Simulation summary

As3Se2 (space group R-3m), P substituting for As (3-fold site), 1 in 21
functional: r2SCAN+D3(BJ)
lattice constant a: 3.646 Å
lattice constant c: 29.12 Å
mean distance from the doped site to its 3 nearest neighbours: 2.376 Å
change in volume per atom: -0.353 %

hcp magnesium metal, substitutional Sn dopant, site fraction 1/36
functional: r2SCAN
remark: doubtful: the k-mesh, or the interpolation on it, may be too coarse
lattice constant a: 3.179 Å
lattice constant c: 5.124 Å

Cs3CdBr5 (space group I4/mcm), Ga substituting for Cd, 1 in 4
functional: HSE06
lattice constant a: 9.787 Å
lattice constant c: 16.09 Å
mean distance from the doped site to its 4 nearest neighbours: 2.577 Å
change in volume per atom: 0.005 %

CuGaOS (space group P21/c)
functional: HSE06
lattice constant a: 8.617 Å
lattice constant b: 5.434 Å
lattice constant c: 5.871 Å
density: 4.389 g/cm³
mean distance to the nearest neighbour: 2.057 Å
β of the conventional cell: 93.63 °

zirconium trialuminide (space group C2/m, no. 12)
functional: r2SCAN
lattice constant a: 5.650 Å
lattice constant b: 5.652 Å
lattice constant c: 9.069 Å

InTi2ScC (space group P2/m, no. 10), Mg atom occupying a Sc lattice site, site fraction 1/6
functional: r2SCAN
lattice constant a: 4.260 Å
lattice constant b: 4.261 Å
lattice constant c: 4.452 Å
mean distance from the doped site to its 2 nearest neighbours: 2.203 Å
change in volume per atom: -0.527 %

C11b AlCr2 (space group I4/mmm, no. 139), vanadium atom occupying an Al lattice site, site fraction 1/9
functional: r2SCAN
lattice constant a: 2.918 Å
lattice constant c: 8.674 Å
mean distance from the doped site to its 14 nearest neighbours: 2.691 Å
change in volume per atom: -0.288 %

hexagonal tungsten disilicide (space group P6_222, no. 180), Pt atom occupying a Si lattice site, site fraction 1/18
functional: r2SCAN
lattice constant a: 4.651 Å
lattice constant c: 6.524 Å
mean distance from the doped site to its 10 nearest neighbours: 2.639 Å
change in volume per atom: 1.738 %

cubic Laves phase Co2Nb, Ru atom occupying a Co lattice site, site fraction 1/16
functional: r2SCAN
lattice constant a: 6.710 Å
mean distance from the doped site to its 6 nearest neighbours: 2.420 Å
change in volume per atom: 1.593 %

hcp ruthenium metal
functional: r2SCAN
lattice constant a: 2.702 Å
lattice constant c: 4.265 Å
observed: a = 2.706, c = 4.281 Å (single crystal, 293 K, X-ray diffraction)

PbSnSe2 (space group P-1), P substituting for Se (next to 2 Pb and 4 Sn), 1 in 12
functional: PBEsol
lattice constant a: 4.236 Å
lattice constant b: 7.283 Å
lattice constant c: 11.21 Å
mean distance from the doped site to its 6 nearest neighbours: 2.855 Å
change in volume per atom: -1.563 %

trinickel boride (space group Cmcm, no. 63), Zn atom occupying a Ni lattice site (14-fold site), site fraction 1/18
functional: r2SCAN
lattice constant a: 2.795 Å
lattice constant b: 8.049 Å
lattice constant c: 6.584 Å
mean distance from the doped site to its 2 nearest neighbours: 2.272 Å
change in volume per atom: 1.248 %